DFT results

compound, space group, case, method, result
Al4Pt2Mo2Nb, "C222, No. 21", at 4 GPa, rVV10, electronic DOS in a window of about ±0.2 eV centered on the Fermi energy 0.776 states/eV per atom
TiNiCo6, P4/mmm, P4/mmm order with 33% unlike pairs, WC, net spin moment 1.1 μB/atom